Computed values

amorphous Al2O3 film surface with an areal OH density of 7.2/nm², reaction O-H* + WCl5 → O-WCl4* + HCl at a full inhibitor layer of bis(dimethylamino)dimethylsilane (bound by SiMe2(NMe2)2 + H* → SiC4H12N* + C2H7N; 1.8 per nm²), less one molecule per cell,, 1.11 nm² cell, gas at 10 Pa by transition-state theory on rev-vdW-DF2//r2SCAN+rVV10 (remark: not checked against measurements; one patch of a glass that a learned potential made; the slab has a lower form; with estimated vibrations) -> lg(r_net / s⁻¹) per site, competing pathways excluded, T = 250 °C 4.1, lg(r_net / s⁻¹) per site, competing pathways excluded, T = 400 °C 4.0, lg(r_net / s⁻¹) per site, competing pathways excluded, T = 550 °C 4.0
amorphous SiO2 dried to 1.4 free OH per nm², with strained Si atoms exposed, reaction HfCl4 → HfCl3* + Cl* at a full inhibitor layer of aniline (bound by aniline → C6H6N* + H*; 1.4 per nm²), 1.45 nm² cell, gas at 10 Pa by transition-state theory on HSE06-D3(BJ)//r2SCAN+rVV10 (remark: not checked against measurements; an unconfirmed saddle; one patch of a glass that a learned potential made; the product can fall back, so it assumes a further step that takes 1 s; the slab has a lower form; with estimated vibrations) -> lg(r_net / s⁻¹) per site, competing pathways excluded, T = 150 °C -7.7, lg(r_net / s⁻¹) per site, competing pathways excluded, T = 250 °C -7.2, lg(r_net / s⁻¹) per site, competing pathways excluded, T = 350 °C -8.0
pristine Mo(110), reaction Hf(NMe2)4 → Hf(NMe2)3* + NMe2* (Hf(NMe2)4 = tetrakis(dimethylamido)hafnium) at a full inhibitor layer of acetic acid (bound by AcOH → C2H3O* + O* + ½ H2; 3.9 per nm²), 1.54 nm² cell, gas at 10 Pa by transition-state theory on optB88-vdW//r2SCAN+rVV10 (remark: not checked against measurements; an unconfirmed saddle; the product can fall back, so it assumes a further step that takes 1 s; with estimated vibrations) -> lg(r_net / s⁻¹) per site, competing pathways excluded, T = 150 °C -2.6, lg(r_net / s⁻¹) per site, competing pathways excluded, T = 250 °C -3.4, lg(r_net / s⁻¹) per site, competing pathways excluded, T = 350 °C -5.5
Cu2O(100) with 5.6 bridging OH per nm² (a model of copper's native oxide), reaction [C2H5O]* + HfCl4 → Cl* + [C2H5O]HfCl3 at a full inhibitor layer of ethanol (bound by EtOH + OH* → C2H5O* + H2O; 5.6 per nm²), less one molecule per cell,, 1.43 nm² cell, gas at 10 Pa by transition-state theory on r2SCAN+rVV10 (remark: not checked against measurements; from a constrained structure, not a true saddle; in the adsorbed product the ligand only bridges to the surface; other bonds change too; with estimated vibrations) -> lg(r_net / s⁻¹) per site, competing pathways excluded, T = 150 °C 2.5, lg(r_net / s⁻¹) per site, competing pathways excluded, T = 250 °C 1.9, lg(r_net / s⁻¹) per site, competing pathways excluded, T = 350 °C 1.6
amorphous HfO2 with 6.7 OH per nm², reaction Hf(NEtMe)4 → HfC12H32N4(H)* (in which the surface's O-H bond parts, with what it took from the surface in brackets; Hf(NEtMe)4 = tetrakis(ethylmethylamido)hafnium) at a full inhibitor layer of trimethoxy(propyl)silane (bound by Si(nPr)(OMe)3 + H* → SiC5H13O2* + CH4O; 2.5 per nm²), less one molecule per cell,, 1.19 nm² cell, gas at 10 Pa by transition-state theory on HSE06-D3(BJ)//r2SCAN+rVV10 (remark: not checked against measurements; crowded by its periodic images; one patch of a glass that a learned potential made; the product can fall back, so it assumes a further step that takes 1 s; with estimated vibrations) -> lg(r_net / s⁻¹) per site, competing pathways excluded, T = 150 °C -11.1, lg(r_net / s⁻¹) per site, competing pathways excluded, T = 250 °C -12.9, lg(r_net / s⁻¹) per site, competing pathways excluded, T = 350 °C -14.1
amorphous Si3N4 film surface with NH2 and NH site densities of 4.3 and 4.3 nm⁻², respectively, reaction N-H* + Hf(MeCp)2Me(OMe) → N-Hf(MeCp)2(OMe)* + CH4 (Hf(MeCp)2Me(OMe) = methoxo(methyl)bis(methylcyclopentadienyl)hafnium) at a full inhibitor layer of acetylacetone (enol) (bound by Hacac + NH2* → C5H7O2* + NH3; 3.4 per nm²), 1.16 nm² cell, gas at 10 Pa by transition-state theory on rev-vdW-DF2//r2SCAN+rVV10 (remark: not checked against measurements; from a constrained structure, not a true saddle; its edge-sharing tetrahedra may be unusually reactive; one patch of a glass that a learned potential made; the final products' energy is unknown; the slab has a lower form; with estimated vibrations) -> lg(r_net / s⁻¹) per site, competing pathways excluded, T = 150 °C -90.1, lg(r_net / s⁻¹) per site, competing pathways excluded, T = 250 °C -73.8, lg(r_net / s⁻¹) per site, competing pathways excluded, T = 350 °C -62.7
bare TiN(100), reaction MoCl5 → MoCl4* + Cl* at a full inhibitor layer of ethanol (bound by EtOH → C2H5O* + ½ H2; 6.7 per nm²), 1.78 nm² cell, gas at 10 Pa by transition-state theory on r2SCAN+rVV10 (remark: not checked against measurements; a product has no bond to the surface, and might desorb; an unconfirmed saddle; each molecule is taken to wait as the bound ion; the adsorbed precursor is ionized, so this holds only at about one per cell; the product can fall back, so it assumes a further step that takes 1 s; with estimated vibrations) -> lg(r_net / s⁻¹) per site, competing pathways excluded, T = 250 °C -0.6, lg(r_net / s⁻¹) per site, competing pathways excluded, T = 400 °C -2.9, lg(r_net / s⁻¹) per site, competing pathways excluded, T = 550 °C -5.0
W(110), with half a layer of O in threefold hollows (2×1), reaction Hf(NMe2)4 → Hf(NMe2)3* + NMe2* (Hf(NMe2)4 = tetrakis(dimethylamido)hafnium), 1.13 nm² cell, gas at 10 Pa by transition-state theory on rev-vdW-DF2//r2SCAN+rVV10 (remark: this method missed its lab check on sticking probabilities; no saddle was found; the adsorbed molecule has a nearly broken bond; the product can fall back, so it assumes a further step that takes 1 s) -> lg(r_net / s⁻¹) per site, competing pathways excluded, T = 150 °C 4.1, lg(r_net / s⁻¹) per site, competing pathways excluded, T = 250 °C 3.9, lg(r_net / s⁻¹) per site, competing pathways excluded, T = 350 °C 0.4, lg(r_net / s⁻¹) per site, competing pathways excluded, T = 450 °C -2.5
bare Cu(111), reaction ethanedithiol → C2H5S2* + H* (by S-H scission; ethanedithiol = 1,2-ethanedithiol), 0.88 nm² cell, gas at 10 Pa by transition-state theory on optB88-vdW//r2SCAN+rVV10 (remark: r2SCAN+rVV10 missed its lab check on sticking probabilities; assumes that the H is carried off) -> lg(r_net / s⁻¹) per site, competing pathways excluded, T = 150 °C 4.4, lg(r_net / s⁻¹) per site, competing pathways excluded, T = 250 °C 4.4, lg(r_net / s⁻¹) per site, competing pathways excluded, T = 350 °C 4.2, lg(r_net / s⁻¹) per site, competing pathways excluded, T = 450 °C 3.9
pristine Ru(0001), reaction Ti(NMe2)4 → C8H23N4Ti* + H* (by C-H scission; Ti(NMe2)4 = tetrakis(dimethylamido)titanium) at a full inhibitor layer of acetic acid (bound by AcOH → C2H3O2* + ½ H2; 7.6 per nm²), less one molecule per cell,, 1.57 nm² cell, gas at 10 Pa by transition-state theory on rev-vdW-DF2//r2SCAN+rVV10 (remark: not checked against measurements; a product has no bond to the surface, and might desorb; assumes that the H is carried off; with estimated vibrations) -> lg(r_net / s⁻¹) per site, competing pathways excluded, T = 150 °C -17.0, lg(r_net / s⁻¹) per site, competing pathways excluded, T = 250 °C -15.1, lg(r_net / s⁻¹) per site, competing pathways excluded, T = 350 °C -13.7